Calculations on Sr4SeS3 (Pm-3m) with DFT (LDA) yield a B0 of 56 GPa.
Calculations on a (11-20)-oriented slab of nickel monoarsenide (roughly 7 Å in thickness, outermost Ni sites occupied by Fe) with DFT-PBEsol yield a magnetic moment of 0.3 μB/atom.